Calculated properties

- CuInGeSe<sub>4</sub> (I-4, #82): DFT-r2SCAN mass density 5.22 g/cc, energy relative to competing phases -5 meV/atom, cohesive energy 3.36 eV/atom
- Sr<sub>2</sub>AuTaO<sub>6</sub> (P2<sub>1</sub>/m, #11): DFT-r2SCAN mass density 7.60 g/cc, energy relative to competing phases 72 meV/atom, cohesive energy 5.69 eV/atom
- Ti5Zn2Al (I4/mmm): DFT-r2SCAN mass density 5.13 g/cc, energy relative to competing phases 13 meV/atom, cohesive energy 4.01 eV/atom, electronic density of states at the Fermi level N(E<sub>F</sub>) 0.63 per eV per atom
- NiTi<sub>2</sub>O<sub>5</sub> (Cmcm, #63): r2SCAN+U mass density 4.29 g/cc, energy relative to competing phases 34 meV/atom
- Y<sub>4</sub>PtCu<sub>3</sub> (Pmm2, #25): DFT-r2SCAN mass density 7.07 g/cc, energy relative to competing phases 7 meV/atom, electronic density of states at the Fermi level N(E<sub>F</sub>) 0.69 per eV per atom
- γ-Zn3(PO4)2 (P21/c): DFT-r2SCAN mass density 4.02 g/cc, energy relative to competing phases -15 meV/atom, cohesive energy 4.74 eV/atom [lab value: Zn3(PO4)2 (monoclinic): density = 4 g/cm³ (288 K)]
- ScTaC (Pmmn, #59): DFT-r2SCAN mass density 8.52 g/cc, energy relative to competing phases 7 meV/atom, electronic density of states at the Fermi level N(E<sub>F</sub>) 0.31 per eV per atom
- β-SrCN2 (R-3m): DFT-r2SCAN mass density 3.07 g/cc, energy relative to competing phases -427 meV/atom